Computed values

With r2SCAN+rVV10, we obtain for the reaction O-H* + SiMe3(OMe) → O-SiMe2(OMe)* + CH4 (first ligand exchange) on a-SiO2 surface, OH coverage 4.1 nm⁻² (periodic surface cell, 1.45 nm²) (remark: one patch of a glass that a learned potential made; the reference surface relaxed to a lower form) a transition-state interatomic distance of the H–C bond made in the reaction of 1.22 Å, a transition-state interatomic distance of the Si–O bond made in the reaction of 2.95 Å, a TS bond length of the O–H bond that is cleaved of 1.55 Å, a TS bond length of the Si–C bond that is cleaved of 2.09 Å and a lower bound on ν‡ (imaginary mode, absolute value) of 282 1/cm.